{"formula": "alpha-Al2O3", "sg": "R-3c", "case": "Ni on Al's site, charge -1, spin 1, about C3 symmetry, nucleus: O with 3 Al at 1.81 to 1.92 Å and 1 Ni at 1.98 Å, 1.98 Å from the atom with the most spin, mean of 6 alike", "xc": "PBEsol on HSE06 geometries", "isotropic hyperfine interaction with the oxygen-17 nucleus [MHz]": -21.5, "anisotropic ¹⁷O hyperfine coupling constant b (A∥ = a + 2b) [MHz]": -6.54, "¹⁷O quadrupolar coupling constant CQ [MHz]": 2.16, "∫(ρ↑ − ρ↓) dV over the atom's Voronoi cell [electrons]": 0.067}
{"formula": "amorphous In-Ga-Zn oxide (In:Ga:Zn = 2:1:2)", "case": "O atom (bonded to 3 In and 1 Ga; 3.87 Å from the defect) at interstitial H (charge -1; as H on metal; nearest metals In at 1.8 Å, In at 2.0 Å, Zn at 2.4 Å, Zn at 2.7 Å and In at 3.2 Å)", "xc": "HSE06 on r²SCAN geometries", "remark": "such values missed their lab check; a learned potential made the glass; usually not the lowest form at this charge", "¹⁷O NMR quadrupolar coupling parameter C_Q [MHz]": 2.70}
{"formula": "zircon (ZrSiO4)", "case": "(V_O–V_O) defect complex, defect charge of -2", "xc": "r2SCAN meta-GGA", "remark": "such values missed their lab check", "oxygen 1s initial-state core-level shift (CLS) in binding energy with respect to the pristine crystal, for the one atom with the lower value among 2 inequivalent types 2.3 Å from the center of the defect [eV]": -0.75, "initial-state chemical shift of the oxygen 1s binding energy, referenced to the perfect lattice, for the atom with the higher value of 2 distinct kinds lying 2.3 Å from the centre of the defect [eV]": -0.19, "initial-state O 1s core-level binding energy shift relative to the pristine crystal for an atom 2.8 Å from the defect center [eV]": -0.82, "initial-state O 1s core-level binding energy shift relative to the pristine crystal for an atom 3.0 Å from the defect center [eV]": -0.74, "oxygen 1s initial-state core-level shift (CLS) in binding energy with respect to the pristine crystal, for the one atom with the lower value among 2 inequivalent types 3.2 Å from the center of the defect [eV]": -0.77, "initial-state chemical shift of the oxygen 1s binding energy, referenced to the perfect lattice, for the atom with the higher value of 2 distinct kinds lying 3.2 Å from the centre of the defect [eV]": -0.58}
{"formula": "uncovered (110) face of molybdenum", "case": "C atom (bonded to H and 2 C, and to Mo of the surface; one of 2 alike) of intact adsorbed CpH, adsorbate coverage of 0.89 per nm²", "xc": "r²SCAN+rVV10", "length of the C–H bond [angstrom]": 1.09, "smallest bond length d(C–C) [angstrom]": 1.43, "longest C–C bond length [angstrom]": 1.46, "r(C_ads–Mo_surf) [angstrom]": 2.24, "height above the topmost non-hydrogen atom of the adsorbate-free surface [angstrom]": 2.3}
{"formula": "gaseous TiF2(NH3)", "case": "name: amminedifluorotitanium", "xc": "binary-encounter-Bethe (BEB) theory on G0W0 levels//ωB97X-D3(BJ)", "remark": "not checked against measurements", "peak electron-impact TICS [Å²]": 9.95, "electron energy at the ionization cross section maximum [eV]": 94}
{"formula": "the gas-phase reaction MoCp2 + SiH(OSiH3)3 → MoH(Si(OSiH3)3)Cp2", "case": "second reactant: a molecular model of a hydride; surface modeled: silica", "xc": "r²SCAN-D4//ωB97X-D3(BJ)", "remark": "not checked against measurements", "transition-state enthalpy relative to the separated reactants at 298 K for the triplet pathway [kJ/mol]": 11.7}
{"formula": "clean W(110) single-crystal surface", "case": "ordered monolayer of the carboxylic acid C8H8O2 (R-COOH → RCOO* + ½ H2, R = benzyl), surface density 4.72 molecules per nm², 2 in each cell", "xc": "BEEF-vdW on rev-vdW-DF2 geometries", "remark": "this kind of calculation missed its lab check; such changes were mostly too negative; a carboxylate has bent over, and binds through its carbon too", "Φ_coated − Φ_uncoated [eV]": -1.35}
{"formula": "initially clean Cu(111) surface with F at a coverage of 9.1 × 10¹⁴ cm⁻²", "case": "recoil ejection of Cu from the surface, kick along the outward normal to Cu, 9 Cu-Cu and 2 Cu-F bonds to the surface, 1.33 Å below the highest atom, 0.66 nm² cell at 0 K", "xc": "PBEsol on r²SCAN geometries", "remark": "the same calculation in r2SCAN missed its lab check on differences between elements' cohesive energies", "energy required to fully detach neutral Cu without re-optimisation of any atomic positions [eV]": 4.80}
{"formula": "hydroxylated m-HfO2(-111) (2.3 terminal OH and 2.3 μ-OH per nm²)", "case": "band of the Mo-O stretch of OH bonded to Mo (one mode per cell) at the reacting site after the step O-MoO2Cl* + H2O → O-MoO2(OH)* + HCl (earlier: MoO2Cl2 binds at O-H and loses Cl as HCl), simulation cell of 1.3 nm²", "xc": "rev-vdW-DF2", "remark": "the product may have lower forms", "avg. bond length (stretching bonds) [angstrom]": 1.882}
{"formula": "amorphous Ga-Zn oxide (Ga:Zn = 1:1)", "case": "O atom (bonded to 2 Ga and 1 Zn; 3.15 Å from the defect) at interstitial H (charge -1; as a hydroxyl; nearest metals Zn at 2.2 Å, Zn at 2.3 Å, Zn at 2.4 Å, Zn at 2.5 Å and Zn at 2.8 Å)", "xc": "r2SCAN meta-GGA", "remark": "such values missed their lab check; a learned potential made the glass; metals trap two of the electrons; includes a lasting rearrangement of the glass", "¹⁷O NMR quadrupolar coupling parameter C_Q [MHz]": 5.37, "electric field gradient asymmetry parameter": 0.68}
{"formula": "fluorinated m-HfO2(-111) with 18.3 F/nm²", "case": "reaction Hf* + 4 F* + 4 Si(CH3)3(OCH3)(g) → Hf vacancy + Hf(OCH3)4(g) + 4 SiF(CH3)3(g) at a top Hf atom (originally bonded to 6 F; already out on the surface, 6.3 Å from its lattice site), reconstructed surface, 1.31 nm² cell", "xc": "rev-vdW-DF2//r²SCAN+rVV10", "remark": "r2SCAN+rVV10 missed its lab check on which materials etch; the surface has many rebuilt forms, and lower ones may exist; the surface is metastable, as it has a lower form", "overall reaction energy, normalised to the number of atoms removed [eV]": 1.78}
{"formula": "Si(111), with one H on each top Si atom, after 7.8 exchanges per nm² of H for Cl", "case": "one impact of a neutral 50 eV Ar atom, incident along the normal, on a line that passes 1.72 Å from Cl 2.1 Å above the top and 1.72 Å from Si at the top, slab at 0 K", "xc": "r²SCAN molecular dynamics", "remark": "the slab is thin for this impact; one trajectory, not a mean", "maximum depth d_max of Ar below the topmost host atom (negative above it) [angstrom]": 5.17}
{"formula": "SiO2 on the polar faces of GaN", "case": "Ga atom (bonded to 2 N at 1.89 to 1.95 Å and 2 O at 1.96 to 2.00 Å; 2.0 Å from the defect's centre; 0.8 Å into the GaN from the interface at the Ga face (0001) of GaN) at an N vacancy (charge +1; 1.3 Å into the GaN from the interface at the Ga face (0001) of GaN) in a stack", "xc": "r²SCAN ΔSCF on HSE06 geometries", "remark": "atoms' shifts narrowly missed their lab check; one small model of the interface; atoms move off their sites", "Ga 2p XPS chemical shift relative to the average binding energy inside defect-free GaN [eV]": 1.41}
{"formula": "excess hydrogen atom in a-Ti47N33O20", "case": "in one simulation cell, at the energetically most favorable site, 1.80, 1.82 and 1.93 Å from neighboring Ti atoms", "xc": "r2SCAN meta-GGA", "remark": "a learned potential made the glass", "H net atomic charge (Bader partitioning) [e]": -0.60, "partial atomic volume Ω_H (rough estimate) [Å3]": 2.2, "Δμ_cell from adding H [μB]": 0.04, "maximum host-atom displacement (O atom) [angstrom]": 0.16}
{"formula": "IrO2", "sg": "P42/mnm", "case": "Cl migration by the interstitial mechanism, at rest Cl takes a site of O and pushes that atom out, in the fastest direction, along [001], under 1 bar of Cl2, as if the solution stayed dilute and no compound formed", "xc": "r²SCAN+rVV10 + harmonic transition-state theory on rescaled r²SCAN geometries and vibrations", "remark": "not checked against measurements; one saddle of the network is mostly a move of host atoms, with an assumed prefactor; an unconverged hop may be higher; a lower path may have been missed; reaching this path from the most stable site may cost more", "base-10 logarithm of the permeability in atoms per meter per second at 100 °C": -70.8, "base-10 logarithm of the permeability in atoms per meter per second at 400 °C": -31.5, "base-10 logarithm of the permeability in atoms per meter per second at 800 °C": -13.3}
{"formula": "sinoite (disilicon dinitride oxide)", "case": "Mn_Si, total magnetic moment 3 μB for q = 0 and 4 μB for q = -1", "xc": "DD-r²SCAN + one-dimensional multiphonon theory with HSE06 coupling", "remark": "other routes probably dominate; such values missed their lab check badly, and real capture can be far faster", "direct multiphonon hole capture cross-section at 300 K, charge state -1 [cm²]": 1.6e-18}
{"formula": "divanadium nitride", "sg": "P-31m", "case": "bound O–vacancy pair, with the vacancy on the N site,, symmetry-distinct N site of lowest energy, O–V coordination number 6, vacancy creation included, O2 gas and elemental N as reservoirs", "xc": "r²SCAN+rVV10 on rescaled r²SCAN geometries", "remark": "not checked against measurements", "E_sol (no ZPE) [eV]": -0.81, "solution energy E_sol with r²SCAN ZPE [eV]": -0.76}
{"formula": "amorphous In-Ga-Zn oxide (In:Ga:Zn = 4:1:1)", "case": "In atom (bonded to 6 O; 3.40 Å from the defect) at interstitial H (charge -1; as a hydroxyl; nearest metals Zn at 2.3 Å, In at 2.6 Å, In at 2.6 Å, Zn at 2.9 Å and In at 3.0 Å)", "xc": "LAK on r²SCAN geometries", "remark": "such values missed their lab check, which had only other elements; a learned potential made the glass; it may ionize in a larger cell; metals trap two of the electrons, and in HSE06 such forms are almost never as stable as charge +1", "¹¹⁵In quadrupolar coupling constant C_Q [MHz]": -186}
{"formula": "bixbyite indium oxide", "case": "Bi_In, charge +1, spin 1/2, on the In site with 6 O at a mean 2.19 Å, about C2 symmetry, nucleus: O with 3 In at 2.17 to 2.26 Å and 1 Bi at 2.23 Å, 2.23 Å from the atom with the most spin, mean of 2 alike", "xc": "DD-PBE0 on HSE06 geometries", "isotropic hyperfine interaction with the oxygen-17 nucleus [MHz]": -51.5, "anisotropic ¹⁷O hyperfine coupling constant b (A∥ = a + 2b) [MHz]": -17.5, "∫(ρ↑ − ρ↓) dV over the atom's Voronoi cell [electrons]": 0.105}
{"formula": "In at the Σ13 (31-40)[0001] STGB in hcp Ru", "case": "0.83 nm² per solute atom", "xc": "DFT (PBEsol)", "remark": "the same calculation in r2SCAN missed its lab check", "min E_seg vs. substitutional solute in bulk Ru (E_seg < 0: segregation favored) [eV]": -1.41}
{"formula": "PtAl2", "sg": "Fm-3m", "case": "fluorite-type structure, in uniaxial strain normal to (100), lateral lattice held", "xc": "r2SCAN meta-GGA", "remark": "past the first instability in r2SCAN", "volume change at 27% tensile strain [%]": 27.0, "volume change at 30% tensile strain [%]": 30.0, "volume change at 33% tensile strain [%]": 33.0, "volume change at 36% tensile strain [%]": 36.0, "volume change at 39% tensile strain [%]": 39.0, "volume change at 42% tensile strain [%]": 42.0}
{"formula": "Zr", "sg": "P63/mmc", "case": "dissolved Ga", "xc": "RPBE on r²SCAN geometries", "remark": "the same calculation in r2SCAN missed its lab check on differences between solutes", "equilibrium activation enthalpy of vacancy-assisted diffusion, with its most stable site as the zero of energy [eV]": 2.83}
{"formula": "glassy Ta2O5", "case": "one triplet O2 molecule, lowest-energy solute site in one amorphous cell, centred 2.25 Å from the nearest atom of the solute-free host, minimum solute–host separation r(O–O) = 2.41 Å", "xc": "r²SCAN+rVV10", "remark": "not checked against measurements; a learned potential made the glass; the search can miss sites where the gas takes an electron or reacts", "binding energy of the dissolved species in the host (free gas as zero, negative if bound) [eV]": 0.37, "ZPE correction to the solution energy [eV]": 0.05}
{"formula": "iridium monosilicide", "sg": "Pnma", "case": "vanadium impurity atoms dissolved, chemical potentials bounded by the elemental phases or spontaneous vacancy formation, competing compounds not considered", "xc": "RPBE on r²SCAN geometries", "remark": "the same calculation in r2SCAN missed its lab check; this route is in doubt", "Ir-rich equilibrium activation enthalpy of diffusion via V_Ir, with its most stable site as the zero of energy [eV]": 5.15, "equilibrium activation energy for diffusion by the Ir vacancy mechanism, relative to its most stable site (Si-rich limit) [eV]": 3.07}